DFT results

formula & space group & case & theory & remark & ω_max(Γ) [cm^-1] \\
\hline
SrSnCl6 & Fm-3m & - & HSE06 hybrid DFT & without LO-TO splitting & 335 \\
Bi₄CdSb₄Se & R3m & - & SevenNet-l3i5 (machine-learned potential) & without LO-TO splitting & 178 \\
Al₄SSe₃ & Cm & - & rVV10 & without LO-TO splitting & 449 \\
HgMn₃Se₂Te₂ & P3m1 & - & PET-OMat-S (machine-learned potential) & not the ground state; without LO-TO splitting & 210 \\
As₂In₅N₂Sb & R3m & - & DFT (PBEsol) & without LO-TO splitting & 506 \\
intermetallic NbPt₄ & I4/m & - & DFT (PBEsol) & without LO-TO splitting & 180 \\
BrF₂Rb & P6₃/mmc & +1.5% shear strain between [0001] and [1-100] & r2SCAN meta-GGA & without LO-TO splitting & 503 \\
intermetallic HfRhNiCu & Pmmm & +1.6% biaxial strain in the (001) plane, other dimensions held & PET-OMat-S (machine-learned potential) & without LO-TO splitting & 216 \\
intermetallic BaGa₆ & P4/mmm & - & DFT (PBEsol) & without LO-TO splitting & 249 \\
intermetallic InYCu₄ & F-43m & - & HSE06 hybrid DFT & without LO-TO splitting & 252 \\
C₆H₄ClNO₂ & P1 & at 3 GPa & rVV10 & without LO-TO splitting & 3158 \\
K3Na6As2P & Immm & +3% biaxial strain in the (010) plane & HSE06 hybrid DFT & without LO-TO splitting & 202 \\
Ti3NbCN3 & P4mm & - & DFT (PBEsol) & without LO-TO splitting & 663 \\
CuSeO3 & P-1 & at 2 GPa & r2SCAN+D3(BJ) & not the ground state; without LO-TO splitting & 814 \\
Hg3Cd5S5Se3 & P3m1 & - & PET-MAD-S 1.6 (machine-learned potential) & without LO-TO splitting & 282 \\
GeSi₆Sn & P3m1 & - & DFT (PBEsol) & without LO-TO splitting & 476 \\
NiAs-type PtSn & - & - & DFT (PBEsol) & without LO-TO splitting & 191 \\
ThCr2Si2-type Co₂Si₂Sr & I4/mmm & - & DFT (PBEsol) & without LO-TO splitting & 398 \\
BiKLaRbSe₄ & P2/m & - & r2SCAN meta-GGA & without LO-TO splitting & 167 \\
N₂SSnY₄ & P-6m2 & - & DFT (PBEsol) & without LO-TO splitting & 404 \\
Mg₂YNbO₆ (magnesium yttrium niobium oxide) & R3 & on the lattice of Mg2ScNbO6 & r2SCAN meta-GGA & without LO-TO splitting & 767 \\
AlGaNP & P3m1 & - & PET-OMat-S (machine-learned potential) & without LO-TO splitting & 644 \\
Lu & P63/mmc & +3% biaxial strain in the (11-20) plane & DFT (PBEsol) & without LO-TO splitting & 112 \\
Cd₃HgZn₂Te₆ (cadmium mercury zinc telluride) & P3m1 & - & r2SCAN meta-GGA & without LO-TO splitting & 187 \\